| Formula | Theory | Result |
|---|---|---|
| Ta(110) [Im-3m]/AgAlSe2(110) [I-42d] | r2SCAN+rVV10 | shortest distance across 2.60 Å; interface dipole 0.665 eV |
| Sr3SnO(100) [Pm-3m]/GeAsSe(001) [Pnna] | r2SCAN+rVV10 | shortest distance across 2.96 Å; interface dipole -1.89 eV |
| Pt(100) [Fm-3m]/ZnAl2S4(100) [Fd-3m] | r2SCAN+rVV10 | shortest distance across 2.23 Å |
| Rh(111) [Fm-3m]/GaAs(111)B [F-43m] | r2SCAN+rVV10 | shortest distance across 2.34 Å; interface dipole 0.0460 eV |
| Zn(0001) [P6_3/mmc]/FeBO3(0001) [R-3c] | r2SCAN+rVV10 | shortest distance across 2.04 Å; interface dipole -1.97 eV |
| InGaP2(100) [P-4m2] [zincblende (110)]/Si(100) [Fd-3m] | r2SCAN+rVV10 | shortest distance across 2.21 Å |
| AuSn4(001) [Ccce]/SrH2(001) [Pnma] | r2SCAN+rVV10 | shortest distance across 1.98 Å; interface dipole 1.96 eV |
| Al(100) [Fm-3m]/SrWO4(001) [I4_1/a] | r2SCAN+rVV10 | shortest distance across 1.93 Å; interface dipole 1.46 eV |
| Mo3B2(100) [P4/mbm]/MgV2O6(001) [C2/m] | r2SCAN+rVV10 | shortest distance across 1.95 Å; interface dipole -0.202 eV |
| Pnma NiSi(001) on Ia-3 Mg3P2(110) | r2SCAN+rVV10 | shortest distance across 2.27 Å; interface dipole 0.887 eV |
| Pt(111) [Fm-3m]/Na2Se(110) [Fm-3m], lattice match 3 | r2SCAN+rVV10 | shortest distance across 2.52 Å; interface dipole 2.50 eV |
| CuSe2(101) [Pnnm]/Mg3Sb2(10-11) [P-3m1] | r2SCAN+rVV10 | shortest distance across 2.58 Å; interface dipole 1.08 eV |
| PtIn2(111) [Fm-3m]/Rb2O(111) [Fm-3m] | r2SCAN+rVV10 | shortest distance across 2.33 Å; interface dipole 4.24 eV |
| Cmcm FeAl6(001) on P63/mmc MoS2(0001) | r2SCAN+rVV10 | shortest distance across 2.42 Å; interface dipole -0.507 eV |
| NbN(10-11) [P-6m2]/Ag2BaS2(0001) [P-3m1] | r2SCAN+rVV10 | shortest distance across 2.67 Å; interface dipole 0.328 eV |
| Ag(111) [Fm-3m]/RbLuO2(0001) [R-3m] | r2SCAN+rVV10 | shortest distance across 3.48 Å; interface dipole 3.04 eV |